An O atom (bonded to 4 In; 3.99 Å from the defect) at an O vacancy (charge 0; the missing O was bonded to 4 In; nearest metals In at 2.0 Å, In at 2.1 Å, In at 2.3 Å, In at 2.4 Å and In at 3.5 Å) in amorphous ternary oxide containing indium and zinc in a mole ratio of 5 to 1 was studied in LAK on r2SCAN geometries (remark: such values missed their lab check; a learned potential made the glass; it may ionize in a larger cell), where its oxygen-17 quadrupolar coupling C_Q equals -0.99 MHz. The silicon self-interstitial in alpha-quartz SiO2 (charge +1, spin 1/2, about C1 symmetry, nucleus: Si with 3 O at 1.59 to 1.62 Å and 1 Si at 2.30 Å, 2.3 Å from the atom with the most spin) was studied in DD-PBE0 on HSE06 geometries (remark: the state is in doubt; the isotropic part lacks core polarization), where its isotropic ²⁹Si hyperfine parameter A_iso equals -271 MHz and its ²⁹Si anisotropic hyperfine parameter b (with A∥ = a + 2b) equals -17.0 MHz. Within B2GP-PLYP-D3(BJ)//ωB97X-D3(BJ), cleavage of the W(CO)3(PF3)–CO bond in gas-phase W(CO)4(PF3) (remark: not checked against measurements) is found to have a BDE at 0 K of 2.04 eV. the homogeneous gas reaction in which CuI and SiH2Cl2 swap ligands to yield CuCl and SiH2ClI was studied in ωB97M-V//ωB97X-D3(BJ), where its Eckart tunneling correction factor for the highest transition state at 100 °C equals 1, its Eckart tunneling correction factor for the highest transition state at 200 °C equals 1, its Eckart tunneling correction factor for the highest transition state at 300 °C equals 1 and its Eckart tunneling correction factor for the highest transition state at 400 °C equals 1. Within HSE06 on r2SCAN geometries, an O vacancy (charge +1; the missing O was bonded to 3 Ga; nearest metals Ga at 1.7 Å, Ga at 1.7 Å, Zn at 3.1 Å, Ga at 3.3 Å and Zn at 3.3 Å) in amorphous In-Ga-Zn-O (In:Ga:Zn = 1:3:2) (remark: not checked against measurements; a learned potential made the glass; this form is never the stable one in HSE06) is found to have an rms width of the whole ESR spectrum from In, Ga and H hyperfine coupling of 80.5 mT, an overall ESR hyperfine broadening from In, Ga and H nuclei (standard deviation σ, single dominant nucleus excluded) of 12.4 mT and a spin-density participation ratio normalised to a cell of about 170 atoms of 0.036. Within HISS, an O vacancy in amorphous In-Ga oxide (In:Ga = 3:1) (180-atom sample no. 8, Fermi level at the conduction band minimum, against ½O2) (remark: a learned potential made the glass; not checked against measurements; the highest saddle's energy is only estimated; corrected for the glass's own relaxation) is found to have a formation plus migration energy for long-range diffusion, from the lowest-energy site, charge state +2 of 3.98 eV. Within HISS + one-dimensional multiphonon theory with HSE06 coupling, gallium-site iron in InGaZnO4 (space group P2/m) (with its cations ordered, net spin 4 μB at charge +1 and 5 μB at charge 0) (remark: other routes probably dominate; such values missed their lab check badly, and real capture can be far faster) is found to have a direct multiphonon hole capture cross-section at 300 K, charge state 0 of 4.6e-17 cm². Within r²SCAN, a Zn atom (bonded to 4 O; 3.98 Å from the defect) at an O vacancy (charge +2; the missing O was bonded to 1 In, 1 Ga and 2 Zn; nearest metals Zn at 1.9 Å, In at 2.4 Å, Zn at 2.8 Å, Ga at 2.8 Å and Ga at 3.6 Å) in amorphous In-Ga-Zn-O (In:Ga:Zn = 2:1:1) (remark: not checked against measurements; a learned potential made the glass; includes a lasting rearrangement of the glass; without the cell's charged background, about 0.2 eV higher per unit of positive charge; with the core hole its sign may differ) is found to have a Zn 1s binding energy shift in the initial-state approximation, relative to the Zn mean in the pristine film of -0.27 eV and a defect-induced initial-state shift in the Zn 1s binding energy of the same atom of -0.03 eV. The reaction HfCp2Cl2 → Hf(C5H5)2Cl* + Cl* (HfCp2Cl2 = dichlorobis(cyclopentadienyl)hafnium) at a full inhibitor layer of acetylacetone (enol) (bound by Hacac → C5H7O2* + ½ H2; 2.7 per nm²), less one molecule per cell, on bare Cu(111) (1.48 nm² cell, gas at 10 Pa) was studied in transition-state theory on rev-vdW-DF2//r2SCAN+rVV10 (remark: not checked against measurements; a lower path may exist; the inhibitors move aside, over an unknown barrier; with estimated vibrations), where its activation energy of the reaction from the adsorbed state, from the local Arrhenius slope at 250 °C equals 0.73 eV, its common logarithm of the forward reaction rate coefficient (per second, from the adsorbed state) at 250 °C equals 5.5, its log10 of the reverse rate constant in s⁻¹ at 250 °C equals 11.8 and its log10 of the one-way (forward) rate per site in s⁻¹ at 250 °C, with no reverse reaction equals -1.1. Within ωB97M-V//ωB97X-D3(BJ), the gas-phase dissociation CuCp(C2H4)⁻ (rearranged) → Cu(C2H4) + Cp⁻ (remark: not checked against measurements; the ion is at best metastable; a dipole-bound anion wouldn't show in this basis) is found to have a dissociation energy (T = 0 K) of 1.79 eV. polar orthorhombic (Pca21) ZrO2 with Ti on 6.25% of the cation sites ((001) film at -2% biaxial strain, one quasi-random Zr30Ti2O64 cell, uniform polarization reversal through the tetragonal structure) was studied in HSE06 on r2SCAN+rVV10 geometries (remark: not checked against measurements), where its polarization switching barrier equals 40.8 meV per formula unit. Within rev-vdW-DF2//r2SCAN+rVV10, Co(CO)3(NO)/Si(100)-(2×1)-H (one H bonded to each dimer atom) (coverage 0.85 per nm², reacted: 1 of its O on 1 Si, its N on 1 Si, inserted into a surface bond, and in the surface 1 Si-Si bond opened) (remark: not checked against measurements; other products may be lower) is found to have a reactive adsorption energy relative to the gas-phase molecule (negative = exothermic) of -0.38 eV.